Simulation summary

Si6Sn2CGe3 [Fmm2] was studied in optB86b-vdW (remark: doubtful: it includes the strain energy of another functional's geometry), where its energy of mixing ΔE_mix (reference states: Si2CGe and Si2SnGe, both in space group Fmm2) equals 29.72 meV per atom.